{"formula": "(11-20)-oriented NaScS2 surface", "sg": "R-3m", "case": "film thickness 5.6 Å", "xc": "LDA", "calculated electronic band gap [eV]": 1.25}
{"formula": "CdBiS2Cl", "sg": "C2/m", "case": "(010) surface, 7.9 Å film", "xc": "HSE06", "calculated electronic band gap [eV]": 2.92}
{"formula": "RhSn4", "sg": "I41/acd", "case": "(001) surface, 5.8 Å film", "xc": "vdW-DF3-opt2", "calculated electronic band gap [eV]": 0.00}
{"formula": "LiCa4Sc3", "sg": "Cmmm", "xc": "HSE06", "calculated electronic band gap [eV]": 0.00}